With LAK on r²SCAN geometries, we obtain for an H atom (neighbours Zn at 1.79 Å (which has 4 O); nearest O at 2.00 and 2.31 Å) with the most spin in its sphere at interstitial H (charge 0; as H on metal; nearest metals Zn at 1.8 Å, Ga at 2.3 Å, Zn at 2.4 Å, Ga at 2.5 Å and Ga at 3.3 Å) in amorphous InGaZnO₄ quenched at 270 K/ps (remark: a learned potential made the glass; the structure isn't a minimum in HSE06; this form is never the stable one in HSE06) an isotropic hyperfine coupling a_iso(¹H) of 1011 MHz, a principal ¹H hyperfine coupling constant of least magnitude of 1006 MHz, a principal value of A(¹H) with the second-largest magnitude of 1012 MHz and a ¹H hyperfine coupling tensor principal component (largest in magnitude) of 1013 MHz.
Calculations on the reaction Ru(C2H5)Cp(CO)* → Ru(C2H5)(Cp)* + CO* on Ru(10-15) with optB88-vdW//rev-vdW-DF2 (remark: this method puts whole depositions too far uphill) yield a reaction energy E_rxn, non-interacting separate adsorbates of -0.17 eV.
With r²SCAN+rVV10, we obtain for an N atom (in a molecule with no bond to the surface; bonded to 2 N) of intact adsorbed benzotriazole on amorphous SiO₂ surface with Si-CH₃ species at an areal density of 4.1 nm⁻² (coverage 0.69 per nm²) (remark: one small patch, and a learned potential made the glass) a min. N-N bond distance of 1.29 Å, a largest bond length d(N–N) of 1.35 Å and a z coordinate relative to the highest non-hydrogen atom of the slab without adsorbate of -1.7 Å.